Crystal & Space group & System & Method & Remark & Result \\
\hline
Sc$_{4}$AsTe$_{3}$ & I4/mmm & - & DFT (PBEsol) & without LO-TO splitting & highest phonon wavenumber at q = 0 (without LO–TO splitting) 261 cm^-1 \\
MnFe3CoNi & P4mm & - & MEAM (force field) & - & Hill shear modulus 56.35 GPa; Young's modulus E in the Hill approximation 152.9 GPa; elastic constant C$_{11}$ 293.1 GPa; elastic constant C$_{12}$ 85.69 GPa; elastic constant C$_{13}$ 153.8 GPa; elastic constant C$_{33}$ 226.1 GPa \\
Zn$_{4}$Y$_{3}$Sr & P4/mmm & Zn$_{Sr}^{0}$, periodic cell with 32 atoms & r2SCAN+SOC & - & near-Fermi-level density of states (DOS, window half-width ≈ 0.4 eV) 0.700 states/eV per atom \\
SnPbSSe & P2$_{1}$/m & - & r2SCAN meta-GGA & - & length of lattice vector a 7.400 angstrom; cell parameter along the b axis 4.248 angstrom; unit-cell parameter c 7.462 angstrom \\
HfSc$_{2}$Ca$_{3}$As$_{6}$ & C2/m & - & r2SCAN+rVV10 & - & near-Fermi-level density of states (DOS, window half-width ≈ 0.4 eV) 0.397 states/eV per atom \\
NbTiSb(001) & P4/nmm & film 17.6 angstroms in thickness & DFT (PBEsol) & - & E$_{vac}$ − E$_{F}$ 3.94 eV \\
ZrAlSe & P4/nmm & - & SCAN+rVV10 & - & near-Fermi-level density of states (DOS, window half-width ≈ 0.4 eV) 0.672 states/eV per atom \\
SrNiF6 & R-3m & (11-20) surface, 10.7 Å film & PBEsol+U & - & electron affinity χ 7.59 eV \\
Lu2S2Te & Immm & - & DFT (PBEsol) & - & formation energy per atom -1.80 eV/atom \\
MAX-phase GaMo$_{2}$C & - & Ru$_{Mo}$, substituted fraction x = 1/16 & DFT-LDA & - & near-Fermi-level density of states (DOS, window half-width ≈ 0.4 eV) 0.605 states/eV per atom \\
MgCaO$_{2}$ & - & (010)-cut slab, t ≈ 9 Å, outermost Mg atoms replaced with Cd & DFT (PBEsol) & - & ionization potential (IP) 3.97 eV \\
Ag$_{2}$Nb$_{3}$ & I4/mmm & - & PET-MAD-S 1.6 (machine-learned potential) & - & Hill shear modulus 40.44 GPa; Young's modulus E in the Hill approximation 110.6 GPa; elastic constant C$_{11}$ 172.4 GPa; elastic constant C$_{12}$ 138.4 GPa; elastic constant C$_{13}$ 106.8 GPa; elastic constant C$_{33}$ 206.1 GPa \\
Ag2Al3 & R-3m & neutral Al vacancy (next to 3 Ag and 9 Al), 35-atom cell & OFR2 & - & near-Fermi-level density of states (DOS, window half-width ≈ 0.4 eV) 0.346 states/eV per atom \\
GaAg$_{2}$PdF$_{6}$(110) & P$\bar{1}$ & film 12.9 angstroms in thickness & r2SCAN meta-GGA & - & nearest-neighbor distance averaged over all atoms 2.000 angstrom; slab thickness d between the centres of the outermost atoms 12.59 angstrom; minimum distance between any two atoms 1.820 angstrom \\
PtZrSe$_{4}$ & C2/m & atomically thin sheet, 2L & HSE06+D3 & - & electron affinity χ 4.51 eV \\
AuNiBi2 & P-3m1 & - & SevenNet-l3i5 (machine-learned potential) & - & elastic constant C$_{44}$ 22.12 GPa; isotropic Poisson ratio (VRH) 0.389; polycrystalline longitudinal sound velocity 2.947 km s⁻¹; transverse elastic wave velocity in the polycrystal 1.256 km s⁻¹; Debye temperature from elastic wave velocities 148.8 K \\
SiSe & Cmc2$_{1}$ & atomically thin sheet, 2L & rVV10 & - & average electron effective mass 0.35 m0 \\
Zn$_{3}$Cd$_{3}$SSe$_{5}$ & P3m1 & In$_{Cd}$ (site 3 of 3), substituted fraction x = 1/9 & optB88-vdW & doubtful: it includes the strain energy of another functional's geometry & substitutional energy 0.86 eV \\
CdLiBO$_{3}$(001) & P$\bar{1}$ & film 16.5 angstroms in thickness & BEEF-vdW & - & electron affinity χ 3.44 eV \\
cubic perovskite FeSrO$_{3}$ & Pm$\bar{3}$m & K$_{Sr}$, substituted fraction x = 1/8 & r2SCAN meta-GGA & doubtful & total spin moment m$_{s}$ of the cell 30.72 μB \\
InTe & Fm-3m & Sc substituting for In, 1 in 16 & DFT (PBEsol) & - & near-Fermi-level density of states (DOS, window half-width ≈ 0.4 eV) 0.432 states/eV per atom \\
LaSrTeSe(11$\bar{2}$0) & R3m & film 8.8 angstroms in thickness & r2SCAN+rVV10 & - & E$_{vac}$ − E$_{F}$ 2.53 eV \\
chalcopyrite ZnGeAs$_{2}$ & - & Te$_{Zn}$, substituted fraction x = 1/8 & r2SCAN meta-GGA & doubtful: a label or description may not fit the structure that was computed & mean distance between the dopant and its 4 nearest neighbours 2.892 angstrom \\
GaMg$_{4}$Ba$_{5}$(110) & P4/mmm & film 8.8 angstroms in thickness & DFT (PBEsol) & - & E$_{vac}$ − E$_{F}$ 2.62 eV \\
TcRb$_{2}$Cl$_{2}$Br$_{4}$ & I4/mmm & - & r2SCAN meta-GGA & - & near-Fermi-level density of states (DOS, window half-width ≈ 0.2 eV) 1.384 states/eV per atom \\
Cd$_{2}$PbSnBr$_{4}$I$_{4}$ & P$\bar{1}$ & - & r2SCAN+rVV10 & - & formation energy per atom -1.04 eV/atom \\
SnPdS$_{4}$ & P2/m & atomically thin sheet, 1-layer slab & r2SCAN+D3(BJ) & - & ionization potential (IP) 6.56 eV \\
Ba6Mg2In & Fmmm & (100) surface, 12.1 Å film & vdW-DF & doubtful: it includes the strain energy of another functional's geometry & E$_{surf}$ 0.52 J/m^2 \\
InZnZr$_{2}$ & I4/mmm & - & DFT-LDA & - & near-Fermi-level density of states (DOS, window half-width ≈ 0.2 eV) 0.778 states/eV per atom; average v$_{F}$ 4.226 10⁵ m/s \\
YZnSn2 & P4/nmm & (100) surface, 6.5 Å film & OFR2 & - & E$_{vac}$ − E$_{F}$ 4.12 eV \\
Ir$_{3}$Fe & Pm$\bar{3}$m & Co$_{Fe}$, substituted fraction x = 1/8 & r2SCAN meta-GGA & - & near-Fermi-level density of states (DOS, window half-width ≈ 0.4 eV) 0.880 states/eV per atom; electron spin polarization in an energy window around E$_{F}$ 15.47 %; total spin moment m$_{s}$ of the cell 30.16 μB; largest single-site spin moment (m$_{max}$) 3.289 μB \\
InRh$_{4}$Hf$_{3}$ & R$\bar{3}$m & V$_{In}^{0}$, periodic cell with 32 atoms & r2SCAN meta-GGA & - & near-Fermi-level density of states (DOS, window half-width ≈ 0.4 eV) 0.651 states/eV per atom \\